Calculated properties

DFT (PBE) run on cubic perovskite LAO finished: theoretical band gap = 3.50 eV; vs measured: LaAlO3 (perovskite, R-3c): band gap 5.6 eV
PBE+D2 run on TlI-type silver chloride (Cmcm, #63) finished: theoretical band gap = 0.45 eV; vs measured: AgCl (Fm-3m): band gap 3.2 eV (298 K)